Calculated properties

Nb5BeSi2 in I4/mcm, tetragonal
functional: DFT (r2SCAN)
bulk modulus K: 189 GPa

Sr2Pd2Al in Immm, orthorhombic
functional: DFT (r2SCAN)
bulk modulus K: 51 GPa

CsDySb2TeSe4 in Pnma, orthorhombic
functional: r²SCAN+rVV10
bulk modulus K: 30 GPa

Ag2CdP8 in P21/c, monoclinic
functional: r²SCAN+rVV10
bulk modulus K: 72 GPa

Ti7Ta5C9 in Cm, monoclinic
functional: DFT (r2SCAN)
bulk modulus K: 248 GPa

BaRhSiH in P4/nmm
functional: DFT (r2SCAN)
bulk modulus K: 62 GPa

Li2HfP2 in P-3m1, trigonal
functional: r²SCAN+rVV10
bulk modulus K: 73 GPa

PtAuTe4 in P2/m
functional: r²SCAN+rVV10
bulk modulus K: 47 GPa

ordered GeSe0.2S0.8 in R3m, rhombohedral
functional: DFT (r2SCAN)
bulk modulus K: 26 GPa

tungsten sulfide selenide (WSeS) in P-3m1, trigonal
functional: r²SCAN+D4
bulk modulus K: 51 GPa

PtSnO4 in P2/m, monoclinic
functional: DFT (r2SCAN)
bulk modulus K: 80 GPa

MnNiAl2 in P4/mmm
functional: DFT (r2SCAN)
bulk modulus K: 111 GPa

Hf3C2N in P-3m1
functional: DFT (r2SCAN)
bulk modulus K: 256 GPa

ScCu3Ga2 in P-3m1, trigonal
functional: DFT (r2SCAN)
bulk modulus K: 110 GPa

Fe5SiB2 in I4/mcm, tetragonal
functional: DFT (r2SCAN)
bulk modulus K: 205 GPa

Cs4Zn2SnGeTe8 in P-1
functional: r²SCAN+rVV10
bulk modulus K: 19 GPa

Mg2InB2 in R-3m
functional: DFT (r2SCAN)
bulk modulus K: 90 GPa

Sc2CoIn in P4/mmm, tetragonal
functional: DFT (r2SCAN)
bulk modulus K: 85 GPa

LiHfZrRh2CuSn2 in R3m, rhombohedral
functional: r²SCAN+rVV10
bulk modulus K: 154 GPa

La8Sn4O3 in P4mm, tetragonal
functional: DFT (r2SCAN)
bulk modulus K: 61 GPa

Cs2(NO3)(N3) in Pmc21
functional: r²SCAN+rVV10
bulk modulus K: 22 GPa

Y5Si2B8 in P4/mbm
functional: DFT (r2SCAN)
bulk modulus K: 129 GPa

FeMoO3 in P-1, triclinic
functional: r²SCAN+U
bulk modulus K: 153 GPa

Co2TaAl in Fm-3m, cubic
functional: DFT (r2SCAN)
bulk modulus K: 215 GPa

Y5Mg4In17Sn4N30 in P3, trigonal
functional: DFT (r2SCAN)
bulk modulus K: 136 GPa

KZnAs in P63/mmc
functional: r²SCAN+rVV10
bulk modulus K: 38 GPa

ordered BeTe0.25Se0.75 in P-43m, cubic
functional: DFT (r2SCAN)
bulk modulus K: 73 GPa

NaNiGa2 in Cmcm, orthorhombic
functional: r²SCAN+rVV10
bulk modulus K: 30 GPa

ordered Zr0.2Ti0.8C in I4/m, tetragonal
functional: DFT (r2SCAN)
bulk modulus K: 251 GPa

Bi2FeCrO6 in Pc
functional: r²SCAN+U
bulk modulus K: 117 GPa

Lu2SnS5 in Imm2, orthorhombic
functional: DFT (r2SCAN)
bulk modulus K: 46 GPa

Tl3AlSi2Te6 in P-31c, trigonal
functional: r²SCAN+rVV10
bulk modulus K: 32 GPa